DFT results

According to r²SCAN on HSE06 geometries, Nb on Zr's site next to Si on Zr's site in monoclinic ZrO2 (space group P21/c) (charge -1, spin 1, about C1 symmetry, nucleus: Nb with 7 O at 2.15 to 2.30 Å, part of the defect and with the most spin) (remark: transition-metal guests' couplings missed their lab check; much of the isotropic part may be the PAW potential's error; the PAW potential put a test molecule's isotropic part far off; the orbital term is left out, and may be large; in a test radical the isotropic part was over 25% off the all-electron value) has an A_iso(⁹³Nb) of -259 MHz.